Simulation summary

Formula, Symmetry, System, Theory, Remark, Formation enthalpy [eV per atom]
CoCuGa2Ir2Ti2, #115, -, DFT (LDA), doubtful: it includes the strain energy of another functional's geometry, -0.59
MoTaCN, P31m, -, PET-OMat-S (machine-learned potential), -, -0.49
ordered AlSb0.5As0.5, #115, 1/1 superlattice, PET-OMat-S (machine-learned potential), -, -0.28
Cd4SeSn2Te5, #156, -, DFT-PBEsol, -, -0.31